Computed values

## hafnium chromium silicide (Hf2CrSi6) [C222]
MACE-MPA-0 (machine-learned potential) results
remark: without LO-TO splitting
top zone-centre optical mode: 383 cm⁻¹

## molybdenum hexafluoride [Im-3m], under 6 GPa pressure
r2SCAN+D3(BJ) results
theoretical smallest valence-to-conduction band gap at the same k-point: 4.648 eV